DFT results

Q: What does OFR2 give for orthorhombic SrCaMg<sub>2</sub>Zn<sub>2</sub>Ge<sub>4</sub> in #21 (remark: doubtful: it includes the strain energy of another functional's geometry)?
A: The enthalpy of formation is -0.42 eV/atom.

Task: estimate the r²SCAN result for orthorhombic BaSrFe<sub>2</sub>Rh<sub>2</sub>P<sub>4</sub> in #21.
Answer: enthalpy of formation -0.90 eV/atom

Task: estimate the WC result for Mn2PdPtTe8 in C2/m (remark: doubtful: it includes the strain energy of another functional's geometry).
Answer: enthalpy of formation -0.20 eV/atom

Q: What does OFR2 give for rhombohedral YScPd<sub>4</sub>Sn<sub>2</sub> in #166 (remark: doubtful: it includes the strain energy of another functional's geometry)?
A: The enthalpy of formation is -0.86 eV/atom.

Task: estimate the r²SCAN result for tetragonal Ba<sub>4</sub>MgCuGe<sub>4</sub>O<sub>14</sub> in #81.
Answer: enthalpy of formation -2.43 eV/atom

Task: estimate the PBEsol result for rhombohedral BaGe<sub>7</sub>P<sub>12</sub> in #148.
Answer: enthalpy of formation -0.19 eV/atom

Q: What does RPA@r²SCAN give for tetragonal Ti<sub>2</sub>Ni<sub>5</sub>Pd in #139?
A: The enthalpy of formation is -0.43 eV/atom.

Q: What does PET-OMat-S (machine-learned potential) give for Sc10FeRu in P-1?
A: The enthalpy of formation is -0.12 eV/atom.

Q: What does r²SCAN+rVV10 give for rhombohedral NaLiMgCoF<sub>6</sub> in #146 (remark: doubtful: it includes the strain energy of another functional's geometry)?
A: The enthalpy of formation is -3.10 eV/atom.

Task: estimate the PBEsol result for monoclinic GdBiO<sub>3</sub> in #8.
Answer: enthalpy of formation -2.34 eV/atom

Task: estimate the BLYP result for monoclinic Y<sub>3</sub>LuSi<sub>4</sub> in #8 (remark: doubtful: it includes the strain energy of another functional's geometry).
Answer: enthalpy of formation -0.70 eV/atom

Q: What does PBEsol give for orthorhombic Sr<sub>2</sub>Al<sub>2</sub>O<sub>5</sub> in #46?
A: The enthalpy of formation is -3.03 eV/atom.

Q: What does HSE06 give for KRb3Al4As4O2 in P1?
A: The enthalpy of formation is -1.24 eV/atom.

Q: What does r²SCAN give for monoclinic LiMgCl<sub>2</sub>Br in #11?
A: The enthalpy of formation is -2.01 eV/atom.

Task: estimate the SOGGA result for Co3NiSiGe in Pmn21 (remark: doubtful: it includes the strain energy of another functional's geometry).
Answer: enthalpy of formation -0.45 eV/atom

Task: estimate the TPSS result for monoclinic Cs<sub>2</sub>InBr<sub>3</sub>Cl<sub>2</sub> in #8 (remark: doubtful: it includes the strain energy of another functional's geometry).
Answer: enthalpy of formation -1.54 eV/atom

Task: estimate the optB88-vdW result for hexagonal Nb<sub>2</sub>Ni<sub>3</sub>Al in #194 (remark: doubtful: it includes the strain energy of another functional's geometry).
Answer: enthalpy of formation -0.34 eV/atom

Task: estimate the PBEsol result for CsMnBr3 in P63/mmc (remark: not the ground state).
Answer: enthalpy of formation -1.33 eV/atom

Q: What does HSE06 give for tetragonal TaPt<sub>8</sub> in #139 (remark: doubtful: it includes the strain energy of another functional's geometry)?
A: The enthalpy of formation is -0.51 eV/atom.

Q: What does r²SCAN+D3(BJ) give for monoclinic VNi<sub>2</sub>Te<sub>3</sub> in #11?
A: The enthalpy of formation is -0.33 eV/atom.

Task: estimate the r²SCAN result for rhombohedral RuNi<sub>4</sub>Si<sub>10</sub> in #166.
Answer: enthalpy of formation -0.35 eV/atom

Q: What does r²SCAN give for orthorhombic Ir<sub>3</sub>RhSn<sub>2</sub> in #31?
A: The enthalpy of formation is -0.06 eV/atom.

Q: What does r²SCAN give for rhombohedral Cd<sub>2</sub>Hg<sub>2</sub>STe<sub>3</sub> in #160?
A: The enthalpy of formation is -0.37 eV/atom.

Q: What does PET-OMat-S (machine-learned potential) give for tetragonal MgLaSn in #139?
A: The enthalpy of formation is -0.62 eV/atom.

Q: What does HSE06 give for tetragonal MgAgCu in #129 (remark: doubtful: it includes the strain energy of another functional's geometry)?
A: The enthalpy of formation is -0.10 eV/atom.

Task: estimate the PBEsol result for orthorhombic InGa<sub>7</sub>Sb<sub>8</sub> in #42.
Answer: enthalpy of formation -0.11 eV/atom

Q: What does r²SCAN+D3(BJ) give for orthorhombic CdSn<sub>7</sub>O<sub>8</sub> in #38?
A: The enthalpy of formation is -1.34 eV/atom.

Q: What does PET-OMAD-S (machine-learned potential) give for tetragonal Zn<sub>2</sub>GeSe<sub>4</sub> in #122?
A: The enthalpy of formation is -0.38 eV/atom.

Task: estimate the MS0 result for rhombohedral Co<sub>2</sub>AgAl<sub>4</sub> in #166 (remark: doubtful: it includes the strain energy of another functional's geometry).
Answer: enthalpy of formation -0.22 eV/atom

Task: estimate the LDA result for tetragonal RuS in #129 (remark: doubtful: it includes the strain energy of another functional's geometry).
Answer: enthalpy of formation -0.46 eV/atom

Q: What does MACE-MPA-0 (machine-learned potential) give for orthorhombic Ti<sub>2</sub>CrCN<sub>2</sub> in #71?
A: The enthalpy of formation is -1.13 eV/atom.

Task: estimate the SevenNet-0 (machine-learned potential) result for monoclinic BaCaAuO<sub>2</sub>Cl in #10.
Answer: enthalpy of formation -2.12 eV/atom